DFT results

tantalum(V) oxide in Cmmm, no. 65, +1.6% uniaxial deformation along [100] by DFT (PBEsol) (remark: doubtful) -> CBM effective mass 0.39 m_0